Calculated properties

- monoclinic zirconium(IV) oxide, pair made of a Zr monovacancy and a Ta-on-Zr substitution: r2SCAN (remark: v_Zr can rearrange into a lower defect) binding energy (positive if they attract) (Ta_Zr(+1) + v_Zr(-4) → Ta_Zr–v_Zr(-3)) 1.02 eV
- monoclinic HfO2 (P21/c), La on Hf's site next to Lu on Hf's site: r2SCAN binding energy (positive if they attract) (La_Hf(-1) + Lu_Hf(-1) → La_Hf–Lu_Hf(-2)) -0.15 eV
- 4H-carborundum (P6_3mc, #186), pair made of a Ge-on-Si substitution and a F-on-C substitution: HSE06 binding energy (positive if they attract) (Fermi level at the valence band's top) 0.17 eV, binding energy (positive if they attract) (Fermi level at mid-gap) 0.55 eV, binding energy (positive if they attract) (Fermi level at the conduction band's bottom) 0.58 eV, binding energy (positive if they attract) (between neutral defects) 0.54 eV
- quartz (silicon(IV) oxide) (P3_221, #154), pair made of interstitial K and a Zr-on-Si substitution: PBE0 (remark: the host may rearrange around Zr_Si–K_i(-1); Zr_Si–K_i(-1) may not be converged; the host may rearrange around K_i(-1)) binding energy (positive if they attract) (Zr_Si(0) + K_i(-1) → Zr_Si–K_i(-1)) 0.41 eV
- alpha-gallium mononitride, pair made of a Sc-on-Ga substitution and a Be-on-Ga substitution: r2SCAN binding energy (positive if they attract) (Be_Ga(0) + Sc_Ga(0) → Be_Ga–Sc_Ga(0)) 0.15 eV, binding energy (positive if they attract) (Be_Ga(-1) + Sc_Ga(0) → Be_Ga–Sc_Ga(-1)) 0.07 eV
- A-lanthanum sesquioxide, pair made of a La monovacancy and a F-on-O substitution: HSE06 (remark: the host may rearrange around F_O–v_La(0); F_O–v_La can rearrange into a lower defect; the host may rearrange around v_La(-1)) binding energy (positive if they attract) (F_O(+1) + v_La(-1) → F_O–v_La(0)) 0.41 eV
- α-Al2O3 (R-3c), Si on Al's site next to Zn on Al's site: HSE06 (remark: some electrons of Si_Al–Zn_Al(-4) may be the host's own; Si_Al–Zn_Al(-4) may not be converged; some electrons of Si_Al(-3) may be the host's own) binding energy (positive if they attract) (Si_Al(-3) + Zn_Al(-1) → Si_Al–Zn_Al(-4)) -0.61 eV
- bixbyite diindium trioxide, pair made of interstitial H and a Ti-on-In substitution: HSE06 binding energy (positive if they attract) (Ti_In(+1) + H_i(+1) → Ti_In–H_i(+2)) -0.24 eV
- wurtzite aluminium nitride (P6_3mc, #186), pair made of a N interstitial and a N interstitial: HSE06 (remark: the host may rearrange around N_i–N_i(-4); N_i–N_i(-4) may not be converged) binding energy (positive if they attract) (Fermi level at the conduction band's bottom) -1.38 eV
- beta-Ga2O3 (C2/m), F on O's site next to F on O's site: PBE0 binding energy (positive if they attract) (F_O(+1) + F_O(+1) → F_O–F_O(+2)) -0.26 eV
- diamond cubic elemental silicon (Fd-3m, #227), pair made of a substitutional N impurity and a substitutional Ge impurity: HSE06 binding energy (positive if they attract) (Fermi level at the valence band's top) 0.02 eV, binding energy (positive if they attract) (Fermi level at mid-gap) 0.16 eV, binding energy (positive if they attract) (Fermi level at the conduction band's bottom) 0.21 eV, binding energy (positive if they attract) (between neutral defects) 0.16 eV